[transition-state theory on optB88-vdW//r2SCAN+rVV10 (no better than guessing on published processes)] bare C54-TiSi2(001) versus amorphous SiO2 with 4.1 OH per nm², initial uptake of (2,4-dimethylpentadienyl)(ethylcyclopentadienyl)ruthenium with no inhibitor, precursor at 10 Pa (remark: r2SCAN+rVV10 missed its lab check on sticking probabilities; first steps on ideal surfaces, not a film's selectivity; one patch of a glass that a learned potential made; the limits are for a further step that takes 1 s or no time; the slab has a lower form; this approach missed its lab check on selectivity; uptake on SiO2 is rough; uptake on TiSi2(001) may be too high): lower end of the estimated range of log10 of the TiSi2(001) versus SiO2 uptake-rate ratio at 150 °C = 0.0, upper estimate of the log10 relative uptake rate, TiSi2 (001) versus SiO2, at 150 °C = 4.3